Compound, Symmetry, Method, Volume [Å^3/atom]
SnCuAuIn, P3m1, MACE-MPA-0 (machine-learned potential), 21
Mn9HoGe2, I41/amd, DFT-PBE, 13